Calculations on interstitial hydrogen near the interface between SiO2 and Ge(001) (on the a-SiO2 side, 0.4 Å from interface 2, bonds to O: 1 at charge +1, 1 at charge -1) with HSE06 (remark: one site in one model; a metastable level; includes a wider rearrangement of the stack; its rebonding leaves an atom further out short of a bond; the H stays a proton, with its electrons on the stack's own atoms; its depth differs with its charge; this method missed its lab check) yield an energy of the 0/-1 charge transition level above the valence-band maximum of germanium of 0.08 eV, a depth of the (0/-1) transition level below the Ge conduction band edge of 0.58 eV, a 0/-1 CTL referenced to the VBM of amorphous SiO2 of 3.84 eV and an Ec − E(0/-1), amorphous SiO2 of 3.63 eV.
Calculations on interstitial hydrogen near the interface between HfO2 and Ge(001) (0.4 Å into the Ge from interface 2, the lower (001) face of Ge against HfO2, bonded to 1 O at charge +1, bonded to 1 O at charge -1) with r2SCAN (remark: one site in one model; one charge is only metastable; its rebonding leaves an atom further out short of a bond; its depth differs with its charge; the same calculation in HSE06 missed its lab check) yield an energy of the +1/0 charge transition level above the valence-band maximum of germanium of 2.36 eV.